Simulation summary

RuNiPtGa (space group F-43m) / RPA@PBEsol (remark: doubtful: it includes the strain energy of another functional's geometry) / ΔH$_f$ -0.08 eV per atom
C$_{44}$H$_{34}$N$_2$S$_6$ (space group P$\bar{1}$, no. 2) / DFT (LDA) / ΔH$_f$ -0.07 eV per atom
calcium ruthenium iridium oxide Ca$_2$RuIrO$_6$ (space group C2/m, no. 12) / mBEEF / ΔH$_f$ -1.93 eV per atom
intermetallic ZrAg$_3$ (space group Pm$\bar{3}$m, no. 221) / PET-OMat-S (machine-learned potential) / ΔH$_f$ 0.16 eV per atom